formula; symmetry; functional; result
Ge3Se2Te; P21/m; r2SCAN + spin-orbit coupling; "valence-band spin-splitting energy 0.00 meV; spin-splitting coefficient α_VB 0.00 eV Å; magnitude of the conduction-band spin splitting 0.00 meV; conduction-band spin-splitting coefficient α 0.00 eV Å"
C14H14BrFO; P1; r2SCAN + spin-orbit coupling; "valence-band spin-splitting energy 0.00 meV; magnitude of the conduction-band spin splitting 0.00 meV"
CaO4Sb2; C2/m; r2SCAN + spin-orbit coupling; "valence-band spin-splitting energy 0.00 meV; spin-splitting coefficient α_VB 0.00 eV Å; magnitude of the conduction-band spin splitting 0.00 meV; conduction-band spin-splitting coefficient α 0.00 eV Å"
S4TeZr; P2/m; r2SCAN + spin-orbit coupling; "valence-band spin-splitting energy 0.00 meV; spin-splitting coefficient α_VB 0.00 eV Å; magnitude of the conduction-band spin splitting 0.00 meV; conduction-band spin-splitting coefficient α 0.00 eV Å"
BiNa2S4Sb; P2/m; r2SCAN + spin-orbit coupling; "valence-band spin-splitting energy 0.00 meV; spin-splitting coefficient α_VB 0.00 eV Å; magnitude of the conduction-band spin splitting 0.00 meV; conduction-band spin-splitting coefficient α 0.00 eV Å"
As2O4Sr; C2/m; r2SCAN + spin-orbit coupling; "valence-band spin-splitting energy 0.00 meV; spin-splitting coefficient α_VB 0.00 eV Å; magnitude of the conduction-band spin splitting 0.00 meV; conduction-band spin-splitting coefficient α 0.00 eV Å"
ferroelectric strontium bismuth niobium oxide; -; r2SCAN + spin-orbit coupling; "valence-band spin-splitting energy 0.00 meV; magnitude of the conduction-band spin splitting 6 meV; conduction-band spin-splitting coefficient α 0.18 eV Å"
BaLaMgNbO6; F-43m; r2SCAN + spin-orbit coupling; "valence-band spin-splitting energy 0.00 meV; magnitude of the conduction-band spin splitting 0.00 meV; conduction-band spin-splitting coefficient α 0.06 eV Å"
F7GaLi4; F-43m; r2SCAN + spin-orbit coupling; "valence-band spin-splitting energy 0.00 meV; magnitude of the conduction-band spin splitting 0.00 meV"
K3O6Sb2Sc; P-3m1; r2SCAN + spin-orbit coupling; "valence-band spin-splitting energy 0.00 meV; spin-splitting coefficient α_VB 0.00 eV Å; magnitude of the conduction-band spin splitting 0.00 meV; conduction-band spin-splitting coefficient α 0.00 eV Å"
strontium hexahydroxozincate; P21/c; r2SCAN + spin-orbit coupling; "valence-band spin-splitting energy 0.00 meV; spin-splitting coefficient α_VB 0.00 eV Å; magnitude of the conduction-band spin splitting 0.00 meV; conduction-band spin-splitting coefficient α 0.00 eV Å"
BiK2ScSe4; P2/m; r2SCAN + spin-orbit coupling; "valence-band spin-splitting energy 0.00 meV; spin-splitting coefficient α_VB 0.00 eV Å; magnitude of the conduction-band spin splitting 0.00 meV; conduction-band spin-splitting coefficient α 0.00 eV Å"
Cs2SrCu2Cl6; C2/m; r2SCAN + spin-orbit coupling; "valence-band spin-splitting energy 0.00 meV; spin-splitting coefficient α_VB 0.00 eV Å; magnitude of the conduction-band spin splitting 0.00 meV; conduction-band spin-splitting coefficient α 0.00 eV Å"
C16H24O6; P-1; r2SCAN + spin-orbit coupling; "valence-band spin-splitting energy 0.00 meV; spin-splitting coefficient α_VB 0.00 eV Å; magnitude of the conduction-band spin splitting 0.00 meV; conduction-band spin-splitting coefficient α 0.00 eV Å"
CsK2SrCl5; Immm; r2SCAN + spin-orbit coupling; "valence-band spin-splitting energy 0.00 meV; spin-splitting coefficient α_VB 0.00 eV Å; magnitude of the conduction-band spin splitting 0.00 meV; conduction-band spin-splitting coefficient α 0.00 eV Å"
SnTe; Pnma; r2SCAN + spin-orbit coupling; "valence-band spin-splitting energy 0.00 meV; spin-splitting coefficient α_VB 0.00 eV Å; magnitude of the conduction-band spin splitting 0.00 meV; conduction-band spin-splitting coefficient α 0.00 eV Å"